| Formula | Space group | Theory | Calculated bandgap energy [eV] |
|---|---|---|---|
| trigonal MgFeIrO6 | P-31c | hybrid DFT (HSE06) | 0.00 |
| monoclinic Cu2Al2TeSe3 | C2 | hybrid DFT (HSE06) | 2.09 |
| Cs2TaI2Br4 | I4/mmm | hybrid DFT (HSE06) | 0.90 |
| monoclinic C4H9Cl3Sn | P21/m | r2SCAN+rVV10 | 3.73 |